First-principles data

| Crystal | Space group | System | Theory | Near-Fermi-level density of states (DOS, window half-width ≈ 0.4 eV) [states/eV per atom] |
|---|---|---|---|---|
| PbSi7C4Ge4 | P3m1 | under 5 GPa pressure | DFT (PBE) | 0.276 |